First-principles data

Task: estimate the r²SCAN ΔSCF result for a Ga atom (neighbours O at 1.83, 1.90 and 1.93 Å; H at 1.54 Å; nearest metal Zn at 2.82 Å; 1.54 Å from the defect) at an O vacancy holding one H (charge +1; as H on metal; the missing O was bonded to 1 In and 2 Ga; nearest metals Ga at 1.7 Å, In at 2.7 Å, Ga at 2.9 Å, Ga at 3.0 Å and Zn at 3.1 Å) in amorphous InGaZnO_x (In/Ga/Zn molar ratio 1/2/1) (remark: not checked against measurements; a learned potential made the glass; without the cell's charged background, about 0.2 eV higher per unit of positive charge).
Answer: Ga 2p core-level shift (CLS) from the mean Ga binding energy in the pristine film -0.14 eV

Task: estimate the LAK ΔSCF on r²SCAN geometries result for a Ga atom (with a share of the trapped electrons; neighbours O at 1.80, 1.92 and 2.10 Å; nearest metal Ga at 2.45 Å; 1.82 Å from the defect) at an O vacancy holding one H (charge -1; as H on metal; the missing O was bonded to 1 In and 2 Ga; nearest metals Ga at 1.3 Å, Ga at 1.8 Å, In at 2.4 Å, Ga at 3.1 Å and Ga at 3.6 Å) in amorphous indium-gallium oxide (1:5 In:Ga) (remark: not checked against measurements; a learned potential made the glass; the structure isn't a minimum in HSE06; it may ionize in a larger cell; metals trap two of the electrons, and in HSE06 such forms are almost never as stable as charge +1; without the cell's charged background, about 0.2 eV higher per unit of positive charge).
Answer: Ga 2p core-level shift (CLS) from the mean Ga binding energy in the pristine film -1.52 eV

Q: What does HSE06 ΔSCF on r²SCAN geometries give for a Ga atom (neighbours O at 1.81, 1.86, 1.87 and 1.90 Å; nearest metal Ga at 3.09 Å) in amorphous InGaZnO_x (In/Ga/Zn molar ratio 1/3/2) (pristine, quenched model 6) (remark: not checked against measurements; a learned potential made the glass)?
A: The Ga 2p core-level shift (CLS) from the mean Ga binding energy in the pristine film is -0.04 eV.

Task: estimate the LAK ΔSCF on r²SCAN geometries result for a Ga atom (with a share of the trapped electrons; neighbours O at 1.85, 1.98 and 1.98 Å; nearest metal Ga at 2.53 Å; 1.54 Å from the defect) at an O vacancy with one H 2.0 Å away (charge -1; as H on metal; the missing O was bonded to 3 Ga; the metals nearest to the vacant site are Ga at 1.2 Å, Ga at 1.5 Å, Ga at 2.9 Å, Ga at 3.3 Å and Ga at 3.5 Å) in amorphous Ga-Zn oxide (Ga:Zn = 5:1) (remark: not checked against measurements; a learned potential made the glass; metals trap two of the electrons; includes a lasting rearrangement of the glass; without the cell's charged background, about 0.2 eV higher per unit of positive charge).
Answer: Ga 2p core-level shift (CLS) from the mean Ga binding energy in the pristine film -0.29 eV